First-principles data

magnesium nickel oxide (MgNi2O3) in P4/mmm, no. 123 by r2SCAN+U -> rigidity modulus 119 GPa, Young modulus 296 GPa
cesium ruthenium iridium arsenide (CsRuIr3As4) in Pma2, no. 28 by r2SCAN -> rigidity modulus 22 GPa, Young modulus 55 GPa
europium beryllium oxide (EuBe3O4) in P-62c, no. 190 by r2SCAN -> rigidity modulus 87 GPa, Young modulus 219 GPa
Ti3Sn2C2 in R-3m by r2SCAN -> rigidity modulus 82.6 GPa, Young modulus 207 GPa
potassium manganese oxide (KMn4O8) in I4/m, no. 87 by PBEsol -> rigidity modulus 62 GPa, Young modulus 165 GPa
intermetallic Ta2NiCuAl2 in C2/m, no. 12 by r2SCAN -> rigidity modulus 121 GPa, Young modulus 301 GPa
PtSO4 in Im-3m, no. 229 by r2SCAN -> rigidity modulus 13 GPa, Young modulus 36 GPa
Li2LaAlTe4 in I-42m by r2SCAN+rVV10 -> rigidity modulus 19 GPa, Young modulus 48 GPa
rubidium holmium cadmium selenide (RbHoCdSe3) in Cmcm, no. 63 by r2SCAN+rVV10 -> rigidity modulus 18 GPa, Young modulus 44 GPa
PdTi8As4Te8 in P3m1, no. 156 by r2SCAN -> rigidity modulus 25 GPa, Young modulus 64 GPa
Pt4AgAu in C2/m by r2SCAN -> rigidity modulus 44 GPa, Young modulus 122 GPa
Ni(NO3)2 in Pa-3 by r2SCAN+U -> rigidity modulus 19 GPa, Young modulus 50 GPa
SnF4 in I4/mmm by r2SCAN+rVV10 -> rigidity modulus 45 GPa, Young modulus 109 GPa
intermetallic LaPd2 in Fd-3m, no. 227 by r2SCAN -> rigidity modulus 32 GPa, Young modulus 87 GPa
intermetallic Ni5Zn3Ga2 in C2/m, no. 12 by r2SCAN -> rigidity modulus 50 GPa, Young modulus 136 GPa
copper aluminum telluride (Cu3Al2Te5) in Cmc2_1, no. 36 by r2SCAN -> rigidity modulus 22 GPa, Young modulus 58 GPa